First-principles data

When AcLaTl2Se2S2 in P2/m, No. 10 (+1.5% shear deformation between [010] and [100]) is calculated with DFT-PBEsol, the calculated direct gap E_g,dir is 1.871 eV.
We ran DFT-HSE06 on K2PbHfTe4 in P2/m (at 2 GPa) and found that its calculated direct gap E_g,dir is 0.873 eV.